- SnGe5N8 (R-3m), -1.6% biaxial strain in the (11-20) plane: HSE06@PBE calculated energy band gap 2.73 eV
- rhombohedral Ga1 In1 O3 (R32): HSEsol calculated energy band gap 2.90 eV [observed: Ga1 In1 O3 (β-Ga2O3 type, C2/m): band gap 3.3 eV (approximate)]
- tetragonal Cd1 S2 Sn1 (P4/mmm), +2% uniaxial strain along [100]: DFT-PBEsol calculated energy band gap 0.00 eV
- β-TiBr<sub>3</sub>, +3.6% biaxial strain in the (0001) plane, other dimensions held: PBE+D3(BJ) calculated energy band gap 0.00 eV
- CsCl-type IrAl, at 8 GPa: DFT (LDA) calculated energy band gap 0.00 eV
- hexagonal In1 S2 Ta1 (P-6m2): HSE03 calculated energy band gap 0.00 eV
- trigonal Al3 In1 N4 (P3m1), -1% biaxial strain in the (0001) plane: GW (G0W0 from PBE) calculated energy band gap 2.51 eV
- orthorhombic K2 S3 (Cmc2<sub>1</sub>): r2SCAN+D3(BJ)-ATM calculated energy band gap 1.59 eV
- monoclinic Ge4 Pt1 Se2 Te3 (Cm): DFT-HSE06 calculated energy band gap 0.00 eV
- trigonal C1 Si2 (P3m1): rSCAN calculated energy band gap 0.00 eV
- monoclinic Ga2 N4 Sc1 Y1 (Cm): DFT-PBEsol calculated energy band gap 1.27 eV
- orthorhombic Bi1 Li2 O4 Sb1 (Pmma): DFT-HSE06 calculated energy band gap 1.02 eV
- AlB2As3 (P-3m1): DFT-HSE06 calculated energy band gap 0.00 eV
- rhombohedral Ca2 O8 P2 Sr1 (R-3m): HSE06@PBE calculated energy band gap 7.49 eV
- Ga2SbF (R-3m): DFT-PBE calculated energy band gap 0.00 eV
- orthorhombic Mn1 Se1 Te3 Zn3 (Amm2), at 2 GPa: DFT (LDA) calculated energy band gap 0.31 eV